First-principles data

ruthenium metal (Ru) [P6$_{3}$/mmc], ordered alloy with Pb substituting for 1 of 16 Ru atoms, modeled as electrically neutral Ru$_{15}$Pb in a P-6m2 cell by DFT-PBEsol => mean lattice constant a (of the host's cell) 2.722 Å, mean lattice constant c (of the host's cell) 4.316 Å